DFT results

reaction Ru(Me-amd)2(CO)2* → Ru(Me-amd)2(CO)* + CO* on Ru(10-15) precovered with 11.8 H per nm², 1.69 nm² cell, Me-amd: N,N'-dimethylacetamidinate / rev-vdW-DF2 (remark: this method missed its lab check on clean surfaces' barriers; DFT didn't follow the whole path) / energy of the transition state less that on the clean surface, both relative to the gas: 1.41 eV
reaction HCOOH* → COOH* + H* on Rh(111) precovered with 1.3 hfac per nm², 1.57 nm² cell, hfac: hexafluoroacetylacetonate / r2SCAN+rVV10//rev-vdW-DF2 (remark: the same calculation in rev-vdW-DF2 missed its lab check on clean surfaces' barriers; the slab's lower magnetic state isn't used; the clean surface's value is doubtful; the clean surface's cell may differ in width) / energy of the transition state less that on the clean surface, both relative to the gas: -0.15 eV
Ir(acac)(CO)2* → Ir(acac)(CO)* + CO* step on iridium (111) bearing 15.5 Zn per nm², 1.61 nm² cell, acac: acetylacetonate / r2SCAN+rVV10//rev-vdW-DF2 (remark: the same calculation in rev-vdW-DF2 missed its lab check on clean surfaces' barriers; it binds differently on the clean surface) / energy of the transition state less that on the clean surface, both relative to the gas: 3.12 eV
the reaction MoO2(acac)2* + H* → MoO2(acac)* + Hacac* on Mo(321) precovered with 7.8 H per nm², 1.67 nm² cell, Hacac: acetylacetone (enol), acac: acetylacetonate / r2SCAN+rVV10//rev-vdW-DF2 (remark: the same calculation in rev-vdW-DF2 missed its lab check on clean surfaces' barriers; the barrier may be far too high, as the path may not begin at the reactant's lowest pose; the clean surface was searched harder than the layer; DFT didn't follow the whole path; the clean surface's cell may differ in width; the clean surface's value is doubtful; it binds differently on the clean surface) / energy of the transition state less that on the clean surface, both relative to the gas: 0.54 eV